Calculated properties

## vapor-phase exchange reaction of W(CH3)6 with SiH3N(CH3)2 yielding W(N(CH3)2)(CH3)5 and SiH3CH3
transition-state theory with Eckart tunneling on ωB97M-V//ωB97X-D3(BJ) results
remark: not checked against measurements
log10(k∞/cm³ molecule⁻¹ s⁻¹) at 100 °C: -39.0
log10(k∞/cm³ molecule⁻¹ s⁻¹) at 200 °C: -34.6
log10(k∞/cm³ molecule⁻¹ s⁻¹) at 300 °C: -31.8
log10(k∞/cm³ molecule⁻¹ s⁻¹) at 400 °C: -29.8

## reaction in water in which H2O2, acting with the F⁻ anion, oxidizes the Ge–Si bond of GeH(SiH3)(OH)-SiH3 (a molecular model of SiGe), 3 more explicit waters, c(etchant) = 1 mol/L, etchant preassembled, oxidation in multiple steps
r²SCAN-D4/SMD//B3LYP-D4 results
remark: this method missed its lab check; the change with temperature is unreliable; ωB97M-V's barriers for Ge and SiGe are far above those from measured etch rates
common logarithm of the transition-state theory (TST) rate per bond per second with 1 molar pre-associated etchant at 80 °C: 2.6

## amorphous In-Ga-O with In:Ga = 1:2, O atom (bonded to 1 In and 2 Ga; 3.85 Å from the defect) at an O vacancy holding one H (charge -1; as H on metal; the missing O was bonded to 3 Ga; nearest metals Ga at 1.6 Å, In at 2.2 Å, Ga at 2.3 Å, Ga at 2.9 Å and Ga at 3.4 Å)
HSE06 on r²SCAN geometries results
remark: such values missed their lab check; a learned potential made the glass; metals trap two of the electrons, and in HSE06 such forms are almost never as stable as charge +1
electric quadrupole coupling constant C_Q of the O-17 nucleus: 5.69 MHz

## Cl⁻-mediated splitting of WO2(OH)-OWO2OH (WO3 model cluster) at its W–O bond under aqueous conditions, 1 M etchant, 3 more waters treated explicitly, bond from the metal to the incoming group forms first
r²SCAN-D4/SMD//B3LYP-D4 results
remark: this method missed its lab check; rough, as its top isn't a saddle; the metal has fewer neighbors than in many solids, so may react far more easily than its film; the metal may hold too few waters; ωB97M-V's barriers on metals are below measured ones; forms with a further bridge, which can be much lower, were left out
Δ‡G at 25 °C (greatest increase from the reactants or any preceding local minimum): 43.2 kJ mol⁻¹
log10 k (Eyring, per bond, k in s⁻¹, 25 °C, 1 M etchant): 5.2

## amorphous-phase Ga2O3, Ga atom (neighbours O at 1.85, 1.89 and 1.98 Å; nearest metal Ga at 3.14 Å; 2.42 Å from the defect) with the most spin in its sphere at an O vacancy with one H 3.4 Å away (charge 0; as H on metal; the missing O was bonded to 3 Ga; the metals nearest to the vacant site are Ga at 2.2 Å, Ga at 2.4 Å, Ga at 2.6 Å, Ga at 3.1 Å and Ga at 3.3 Å)
LAK on r²SCAN geometries results
remark: not checked against measurements; a learned potential made the glass; the isotropic part lacks core polarization; this form is never the stable one in HSE06
⁶⁹Ga isotropic HFC constant: 4605 MHz
smallest-magnitude principal value of the ⁶⁹Ga hyperfine tensor: 4517 MHz
⁶⁹Ga hyperfine principal value (intermediate in magnitude): 4519 MHz
largest-magnitude principal component of the gallium-69 hyperfine interaction: 4779 MHz

## clean (110) surface of molybdenum, C atom (bonded to H, 2 C and Ru, and to Mo of the surface; C-C 1.43 to 1.50 Å, C-Ru 2.25 Å, C-surface Mo 2.55 Å) of intact adsorbed (benzene)(1,3-cyclohexadiene)ruthenium, adsorbed at a surface density of 0.89 × 10¹⁴ per cm²
RPBE ΔSCF on r²SCAN+rVV10 geometries results
remark: its lab check passed, but had no case like this; partly dissociated, with a bond stretched by over 18%
C 1s binding energy (referenced to the Fermi level, calibrated to one measured line): 284.41 eV

## a-InGaZnO (In:Ga:Zn = 2:1:3), Zn atom (bonded to 4 O; 3.07 Å from the defect) at interstitial H (charge +1; as a hydroxyl; nearest metals Zn at 2.3 Å, Ga at 2.5 Å, Ga at 2.6 Å, In at 2.6 Å and In at 2.9 Å)
r²SCAN results
remark: not checked against measurements; a learned potential made the glass; without the cell's charged background, about 0.2 eV higher per unit of positive charge; with the core hole its sign may differ
initial-state chemical shift of the Zn 1s binding energy from its mean in the defect-free film: 0.17 eV
Zn 1s BE shift (initial state only, same atom, defective minus pristine): 0.17 eV

## perovskite cell of 8 BaTiO3 units with co-substitution of 2 Ba by Sr and 2 Ti by Hf, single SQS, zero stress, Cm, pseudocubic a ≤ b ≤ c, monodomain, 0 K, clamped
r²SCAN+rVV10 with PBEsol's Born charges and ε∞ results
remark: this method missed its lab check; the cell is polar, so this may be a frozen ferroelectric's response
large-signal εr (E ∥ b, ±1 MV/cm): 55.1
electric-field-induced polarisation at 1 MV/cm along the stiffer of +b and −b: 4.00 μC cm⁻²
stored energy density ∫E dP from 0 to 1 MV/cm along b, on the stiffer side of the P–E curve: 1.93 J/cm³
ΔPb from 0 to 1 MV/cm (E ∥ b, softer sense): 5.58 μC cm⁻²
stored energy density at 1 MV/cm along the b axis for the softer field polarity: 3.08 J/cm³

## gaseous Fe(CO)4(N2), name: tetracarbonyl(dinitrogen)iron
G0W0@ωB97X-D3(BJ)//ωB97X-D3(BJ) results
remark: not checked against measurements
electron binding energy of occupied level 13, numbered downward from the highest with degenerate levels taken together: 34.9 eV
electron binding energy of occupied level 14, numbered downward from the highest with degenerate levels taken together: 35.3 eV

## a-InGaZnO (In:Ga:Zn = 4:1:1), In atom (bonded to 5 O at 2.07 to 2.26 Å), quenched, defect-free, sample ID 7
LAK on r²SCAN geometries results
remark: such values missed their lab check, which had only other elements; a learned potential made the glass
¹¹⁵In C_Q: -135 MHz

## surface reaction SiCl2CH2CHCH2_ads → SiClCH2CHCH2_ads + Cl_ads on CoSi2(110), Co/Si termination
harmonic transition-state theory on rev-vdW-DF2 results
remark: this method missed its lab check on barriers
log10 of the rate constant of the forward reaction in s⁻¹ at 200 °C: 11.3
log10 of the rate constant of the forward reaction in s⁻¹ at 300 °C: 11.6
log10 of the rate constant of the forward reaction in s⁻¹ at 400 °C: 11.7

## anatase TiO2 in I41/amd, Sn on Ti's site, net spin 1 μB at charge +1 and 0 μB at charge 0
DD-r²SCAN results
remark: the host also self-traps holes; from an extrapolated curve; such barriers missed their lab check, and real ones can be far lower
classical barrier to hole trapping by the defect in charge state 0, from configuration-coordinate curves: 0.02 eV
ΔEb for h⁺ capture (Marcus), initial charge state 0: 0.04 eV